Computed values

compound; symmetry; system; method; remark; result
rutile TiO₂ with 1 Ti replaced by Al and 1 O by F in a supercell of 8 formula units; -; lowest arrangement found, (110) film at -2% biaxial strain, space group Cm, the ideal rutile cell's axes a ≤ b; PBEsol; "not checked against measurements; undoped rutile TiO2 comes out much too soft; includes local shifts around the defects"; "mean polar displacement Δ_Ti along a 0.037 Å; mean polar off-centring of titanium along the b axis 0.037 Å; average c-axis polar displacement of titanium atoms 0.057 Å"
Cu; Fm-3m; solute Mo on the (100) surface, unreconstructed, with the step along [011], on the vicinal (9 -1 1) surface with terraces 11.4 Å wide, one Mo per 7.6 Å of step, relative to Mo in place of a top-layer Cu atom in the terrace's middle; r²SCAN+rVV10 on rescaled PBEsol geometries; "not checked against measurements; a single point with large forces left, so relaxing it would change the energy; relaxed with another moment than this method's"; "substitutional site energy at a step-edge Cu position 0.15 eV; substitutional site energy at a surface-layer Cu position at the step bottom -0.24 eV; site energy as a step-attached adatom (extra Cu atom referenced to the bulk) 0.50 eV; terrace adatom site energy E_site (bulk reference for the extra host Cu atom) 1.14 eV"
amorphous SiO₂ with 4.1×10¹⁴ OH/cm²; -; "reaction O-H* + CoCp2 → O-Co(C5H5)* + CpH (CoCp2 = bis(cyclopentadienyl)cobalt) at a full inhibitor layer of bis(dimethylamino)dimethylsilane (bound by SiMe2(NMe2)2 + H* → SiC4H12N* + C2H7N; 2.1 per nm²), less one molecule per cell,, 1.45 nm² cell"; optB88-vdW//r²SCAN+rVV10; "not checked against measurements; from a constrained structure, not a true saddle; one patch of a glass that a learned potential made; the reference layer relaxed to a lower form; the slab has a lower form"; "saddle-point energy relative to the isolated reactants 0.34 eV; activation barrier relative to the adsorbed state 1.28 eV; ΔETS = ETS(with inhibitor) − ETS(without inhibitor), best site on each surface 0.60 eV"
Al on B's site beside a vacancy of N in free-standing monolayer h-BN; -; -; rev-vdW-DF2; such values missed their lab check; "(+1/0) donor level above the valence band 1.02 eV; (+1/0) charge transition level relative to the vacuum level -4.95 eV; (0/-1) acceptor level above the valence band 3.45 eV; (0/-1) charge transition level relative to the vacuum level -2.53 eV"
reaction Cu(hfac)(vtms)(g) + 3 [Al(CH3)2Cl]2(g) → CuAl2(s) + Al(hfac)(CH3)2(g) + 3 Al(CH3)Cl2(g) + vtms(g) + 7/3 CH3CCH(g) + 35/6 H2(g); -; hfac: hexafluoroacetylacetonate, vtms: vinyltrimethylsilane, SiC5H12; r²SCAN+rVV10//rev-vdW-DF2; this method missed its lab check, putting depositions too far uphill; "reaction energy (electronic) 9.64 eV; Gibbs reaction energy at 200 °C, all gases at 1 bar each 2.62 eV; Gibbs reaction energy at 300 °C, all gases at 1 bar each 1.41 eV; Gibbs reaction energy at 400 °C, all gases at 1 bar each 0.20 eV"
InP(110) slab, initially bare, with F surface coverage of 20.4 atoms per square nanometre; -; 1.47 nm² cell; HSE06//r²SCAN+rVV10; "a rebuilt layer, which a real surface needn't reach; r2SCAN+rVV10 missed its lab check on level shifts"; "valence band maximum of the slab's upper half relative to vacuum -6.18 eV; local LUMO energy in the slab's upper half (vacuum level as zero) -4.08 eV"
a 5-atom Mo cluster on monolayer MoSe2; -; lowest form found, unreacted with the surface; PBEsol; "the same calculation in r2SCAN+rVV10 missed its lab check; rests on an intact structure that is metastable against reacting with the surface"; "energy required to detach a single atom from the cluster onto the bare surface as an isolated adatom 3.87 eV; fragmentation energy, N → 3 + 2 atoms, both fragments adsorbed 4.47 eV"
hydroxylated m-ZrO₂(-111) slab with 4.5 bridge-bonded OH per nm² of surface; -; "C atom (in C6H18N3O3Zr; bonded to 3 H and N; one of 5 alike) of the adsorbed product of the step O-Zr(NMe2)3* + O3 → O-Zr(NMe2)2(NMeCH2-OOOH)* (earlier: Zr(NMe2)4 binds at O-H and loses NMe2 as HNMe2), coverage 0.75 per nm²"; r²SCAN ΔSCF on r²SCAN+rVV10 geometries; "its lab check passed, but had no case like this; the product may have lower forms"; EB(C 1s) (adsorbate-free surface E_vac = 0, calibrated to one experimental line) 290.45 eV
gas-phase dissociative ionization e⁻ + Si(GeH3)(OMe)3 → Si(OMe)3 + GeH3⁺ + 2 e⁻; -; -; ωB97M-V//ωB97X-D3(BJ); not checked against measurements; thermochemical reaction threshold ΔE(0 K) 11.23 eV
reaction TiH(N(CH3)2)2Cl* → Ti(N(CH3)2)2Cl* + H* on Al-terminated γ-TiAl(110); -; -; optB88-vdW//rev-vdW-DF2; the same calculation in rev-vdW-DF2 missed its lab check; Ea from the adsorbed reactant 0.31 eV
ordered In₀.₁₂₅Al₀.₈₇₅N; Cm; Ir substituting for Al, an ordered alloy, on the 4b site with 4 N neighbours at a mean 1.90 Å; r²SCAN with HSE06 band edges; -; "zero-phonon energy for electron capture at a centre of charge +1 2.31 eV; lattice reorganization energy λ (e⁻ capture, initial q = +1) 0.59 eV; mean phonon energy of the q → q − 1 electron-capture transition with q = +1 82 meV; S (Huang–Rhys, lower bound) for e⁻ capture at q = +1 7.3; classical activation energy for non-radiative electron capture by a centre of charge +1 1.23 eV; free-to-bound emission linewidth at 300 K (electron capture in charge state +1) 0.54 eV"
Si-O scission by HF with HOAc (aqueous, SiO₂ modeled as the cluster SiF₃-OSiH₃); -; 3 further explicit waters, etchant at 1 mol/L, its parts already together, associative path; PBE0-D3(BJ)/SMD//B3LYP-D4; this method missed its lab check; "Gibbs free energy barrier at 25 °C (largest rise from the reactants or any preceding minimum) 30.9 kJ/mol; per-bond log10 TST rate (rate in s⁻¹) for 1 M preassociated etchant at T = 25 °C 7.4"
charge-compensated La-doped tetragonal HfO₂ (P42/nmc) with La on 6.25% of cation sites and vacancies on 1.56% of O sites; -; clamped to the polar phase's (001) plane at -2% biaxial strain, in its own lowest orientation, one quasi-random Hf30La2O63 cell; HSE06 on r²SCAN+rVV10 geometries; "not checked against measurements; the tetragonal cell is distorted, and is tetragonal only on average"; computed energy band gap (counting any defect levels) 5.89 eV
layered hexagonal (held flat) AlN with Sc on 33.3% of the cation sites; -; stress-free, one quasi-random Al32Sc16N48 cell; r2SCAN; -; "lattice constant a 3.433 Å; c-axis length 4.289 Å"
clean Si(001)-(2×1); -; "reaction SiHCl3(g) → SiHCl2* + Cl* (dissociative adsorption; the two halves go to the two atoms of one dimer) at whichever two nearby dimer atoms give the lowest path (bare Si and bare Si), 2.36 nm² cell"; rev-vdW-DF2//r²SCAN+rVV10; not checked against measurements; "adsorption energy prior to reaction, negative for binding -0.39 eV; reaction energy ΔE, separated reactants → product -2.29 eV"
reaction Mo((CH3)3CNH)((CH3)3CN)(NH3)* → Mo((CH3)3CN)2(NH3)* + H* on Mo/N-terminated β-Mo2N(001); -; -; harmonic transition-state theory on RPBE//rev-vdW-DF2; "the program warned about an electronic state; the barrier may be too low, as DFT didn't follow the whole path"; "log10(kf/s⁻¹) at 200 °C 3.0; log10(kf/s⁻¹) at 300 °C 4.7; log10(kf/s⁻¹) at 400 °C 6.0; lg(k_rev/s⁻¹) at 300 °C, site-normalised, unit coverages 1.5"
amorphous mixed oxide of indium, gallium and zinc in the atomic proportions 1:3:2; -; "Ga atom (bonded to 4 O; to 5 O without the defect; 2.34 Å from the defect) at interstitial H (charge -1; as a hydroxyl; nearest metals Ga at 2.3 Å, Zn at 2.6 Å, Ga at 2.7 Å, Zn at 2.9 Å and Zn at 3.3 Å)"; LAK on r²SCAN geometries; "such values missed their lab check; a learned potential made the glass; metals trap two of the electrons, and in HSE06 such forms are almost never as stable as charge +1"; ⁷¹Ga quadrupole coupling C_Q (eQV_zz/h) 28.5 MHz
the gas-phase dissociation Mg(OAc)⁻ → Mg + OAc⁻; -; -; ωB97M-V//ωB97X-D3(BJ); not checked against measurements; ΔE of dissociation at 0 K 1.23 eV
Pb-doped monoclinic ZrO₂ (P21/c) with Pb on 9.38% of cation sites and charge-compensating vacancies on 4.69% of O sites; -; stress-free, one quasi-random Zr29Pb3O61 cell; PBEsol; not checked against measurements; mean electronic dielectric constant 5.56
InGaZnO₄; P2/m; N substituting for O next to an O vacancy, Ga and Zn ordered in rows, charge 0, spin 1/2, on the O site with 2 Ga and 2 Zn at a mean 1.99 Å and the O site with 2 Ga and 2 Zn at a mean 2.03 Å, about C1 symmetry, nucleus: In with 6 O at 2.14 to 2.22 Å, 3.6 Å from the atom with the most spin; PBEsol on HSE06 geometries; "this charge is never the stable one; the sign means little, as η is near 1"; quadrupolar coupling constant CQ of ¹¹⁵In 146 MHz
gaseous Ti(NHMe)4; -; name: tetrakis(methylamido)titanium; B2GP-PLYP-D3(BJ)//ωB97X-D3(BJ); not checked against measurements; "VIE 7.94 eV; AIE 7.13 eV; EA_ad -0.01 eV; vertical photodetachment energy of the anion 0.45 eV"
SiH₄ on Cl-precovered Mo(110) (5.3 Cl/nm²); -; 1.12 nm² cell; rev-vdW-DF2; "the layer rearranges into a higher form than its reference, and a lower one may exist; it may split as it lands"; "Bader charge on the adsorbate (net) -0.60 e; change in work function due to adsorption -0.01 eV; highest harmonic vibrational frequency of the adsorbate 2147 cm^-1"
V₂N; P-31m; vacancy-mediated W diffusion, on V's site, paired with a vacancy of V; optB86b-vdW on r²SCAN geometries; "the same calculation in r2SCAN missed its lab check; a lower path may be missing"; Ea for diffusion at constant cv 3.01 eV
InP (F-43m) with Te replacing 3.7% of the P atoms (7.3×10²⁰ cm⁻³); -; periodic array of neutral dopants, at the undoped r2SCAN+rVV10 lattice, site symmetry -43m; r2SCAN; not checked against measurements; "mean bond distance between the tellurium atom and its first neighbours 2.830 Å; shift of Te away from its nominal lattice site 0.00 Å; average nearest-neighbor distance of the replaced atom in the undoped crystal 2.549 Å"
vulcanite CuTe; Pmmn; r2SCAN structure, axes a < b < c; PBEsol; "without dispersion, so weakly bound layers or chains may lie too far apart; the lattice has imaginary phonons at 295 K in one or more functionals"; average carrier speed at the Fermi level 8.68 ×10⁵ m/s
pristine Ru(0001); -; "N atom (bonded to 2 C and Ti, and to Ru of the surface; one of 3 alike) of intact adsorbed Ti(NMe2)4, coverage 0.99 per nm²"; r²SCAN on r²SCAN+rVV10 geometries; -; "N Bader charge (ground state) -1.18 e; final-state partial charge on N from Bader analysis, including the charge of the core hole -1.18 e; increase in the adsorbate's Bader electron population with the core hole (an overestimate of the charge transfer) 0.69; range of initial-state N 1s core-level shifts among like atoms (max − min) 0.09 eV"
gaseous Ge(SiMe3)Cl3; -; name: trichloro(trimethylsilyl)germane; ωB97M-V//ωB97X-D3(BJ); -; VIE 9.90 eV
gaseous AlMe2(dmae); -; dmae: 2-dimethylaminoethoxo; PBE0-D3(BJ); -; "permanent dipole moment 4.98 D; E(HOMO) -6.56 eV; computed ε_LUMO − ε_HOMO 6.13 eV; ZPE 570.8 kJ/mol; standard absolute molar entropy, 298 K 453 J/(mol K); harmonic frequency of the strongest IR band 690 cm^-1"
gas-phase dissociation Nb(NtBu)Br2⁻ → NbBr2⁻ + NtBu; -; -; ωB97M-V//ωB97X-D3(BJ); "not checked against measurements; a ground state's spin is unsure"; ΔE of dissociation at 0 K 5.50 eV
Hf₀.₅Zr₀.₅O₂ in the antipolar Pbca phase with W substituting on 12.5% of cation sites and cation vacancies on 6.25% of cation sites compensating the charge; -; stress-free, one quasi-random Zr14Hf12W4O64 cell; r2SCAN; not checked against measurements; "shortest pseudocubic lattice parameter 5.001 Å; intermediate pseudocubic lattice parameter 5.064 Å; longest pseudocubic lattice constant 5.242 Å"
reaction of adsorbed cyclo[CH(O)CH₂CHCHCHCH] with adsorbed O to adsorbed cyclo[CH(O)CHCHCHCHCH] and OH on Rh(111); -; -; rev-vdW-DF2; not checked against measurements; surface reaction energy ΔE, each adsorbate in its own cell -0.23 eV
gas-phase reaction ZrCl4 + H2S → ZrCl3(SH) + HCl; -; -; ωB97M-V//PBE0-D3(BJ); not checked against measurements; "heat of reaction at 298 K (ΔH, negative if exothermic) 66.7 kJ/mol; reaction free energy at 298 K and 1 bar 61 kJ/mol; reaction free energy at 500 K and 1 bar 57 kJ/mol; reaction free energy at 700 K and 1 bar 54 kJ/mol"